DFT results

Task: estimate the r2SCAN result for LiScO₂ in I4₁/amd, No. 141.
Answer: formation energy -3.25 eV/atom

Q: What does r²SCAN+rVV10 give for Tl₂CdGeTe₄ in I4̄2m, No. 121?
A: The formation energy is -0.33 eV/atom.

Q: What does r2SCAN give for ScPtSi in Pnma, No. 62?
A: The formation energy is -1.27 eV/atom.

Q: What does r2SCAN give for A15 Mo₃Os?
A: The formation energy is 0.01 eV/atom.

Task: estimate the r2SCAN result for YCuSe₂ in R3m, No. 160.
Answer: formation energy -1.37 eV/atom

Q: What does r2SCAN give for Ca₂BiH₂ in I4/mmm, No. 139?
A: The formation energy is -0.83 eV/atom.

Task: estimate the r2SCAN result for LiZnSb in F4̄3m, No. 216.
Answer: formation energy -0.45 eV/atom

Q: What does PBEsol give for ZnSnF₆ in Fm3̄m, No. 225?
A: The formation energy is -2.40 eV/atom.

Task: estimate the r2SCAN result for Cs3BiF6 in Fm-3m.
Answer: formation energy -2.79 eV/atom

Task: estimate the r²SCAN+rVV10 result for Cs2KLuCl6 in Fm-3m.
Answer: formation energy -2.52 eV/atom

Task: estimate the r2SCAN result for cubic double perovskite Ba₂YBiO₆.
Answer: formation energy -2.67 eV/atom

Task: estimate the r2SCAN result for YPtSi in Pnma, No. 62.
Answer: formation energy -1.28 eV/atom

Q: What does r2SCAN give for RbSrAs in P4/nmm?
A: The formation energy is -0.97 eV/atom.

Q: What does r2SCAN give for Hf2CN in R-3m?
A: The formation energy is -1.56 eV/atom.

Q: What does r2SCAN give for marcasite-type RuP2 in Pnnm?
A: The formation energy is -0.69 eV/atom.

Task: estimate the r2SCAN result for Heusler ScAu₂Al.
Answer: formation energy -0.73 eV/atom